formula & system & functional & remark & integrated s spin density within the atom's PAW sphere [electrons] & p spin population ρ$_{p}$ inside the atom's PAW sphere [electrons] & d component of the site-projected spin magnetisation (PAW sphere) [electrons] \\
\hline
InGaZnO$_{4}$ with an amorphous structure & Zn atom (neighbours O at 1.93, 2.01 and 2.06 Å; H at 1.89 Å; nearest metal In at 2.79 Å; 1.77 Å from the defect) at an O vacancy holding one H (charge 0; as H on metal; the missing O was bonded to 3 In and 1 Zn; nearest metals Zn at 1.8 Å, In at 1.9 Å, In at 2.3 Å, In at 2.3 Å and Ga at 3.5 Å) & LAK on r²SCAN geometries & a learned potential made the glass; it may ionize in a larger cell; this form is never the stable one in HSE06 & 0.023 & 0.020 & 0.012 \\